Simulation summary

[DFT-r2SCAN] Ti5FeRh4 (space group P4/mmm): mean Bader basin volume (Ti) = 9.7 Å³, mean Bader basin volume (Fe) = 16.2 Å³, mean Bader basin volume (Rh) = 20.0 Å³
[DFT-r2SCAN] Ca6Ge2NF (space group Fm-3m): mean Bader basin volume (Ca) = 14.7 Å³, mean Bader basin volume (Ge) = 49.2 Å³, mean Bader basin volume (N) = 17.3 Å³, mean Bader basin volume (F) = 13.8 Å³
[DFT-r2SCAN] Y2Pt3AuSn4 intermetallic (space group No. 115): mean Bader basin volume (Y) = 17.6 Å³, mean Bader basin volume (Pt) = 26.8 Å³, mean Bader basin volume (Au) = 23.7 Å³, mean Bader basin volume (Sn) = 20.4 Å³
[DFT-r2SCAN] sodium yttrium molybdenum oxide (Na5YMo4O16) (space group No. 88): mean Bader basin volume (Na) = 8.9 Å³, mean Bader basin volume (Y) = 12.0 Å³, mean Bader basin volume (Mo) = 10.3 Å³, mean Bader basin volume (O) = 16.7 Å³
[DFT-r2SCAN] KTbO2 (space group R-3m): mean Bader basin volume (K) = 18.6 Å³, mean Bader basin volume (Tb) = 14.3 Å³, mean Bader basin volume (O) = 16.0 Å³
[DFT-r2SCAN] sodium silver bismuth oxide (NaAg2BiO4) (space group No. 129): mean Bader basin volume (Na) = 8.9 Å³, mean Bader basin volume (Ag) = 18.1 Å³, mean Bader basin volume (Bi) = 20.4 Å³, mean Bader basin volume (O) = 14.4 Å³
[DFT-r2SCAN] NaAcMo2O8 (space group I-4): mean Bader basin volume (Na) = 9.1 Å³, mean Bader basin volume (Ac) = 20.8 Å³, mean Bader basin volume (Mo) = 10.0 Å³, mean Bader basin volume (O) = 15.6 Å³
[DFT-r2SCAN] Co3Ir2Pt2 (space group C2/m): mean Bader basin volume (Co) = 9.9 Å³, mean Bader basin volume (Ir) = 15.6 Å³, mean Bader basin volume (Pt) = 16.3 Å³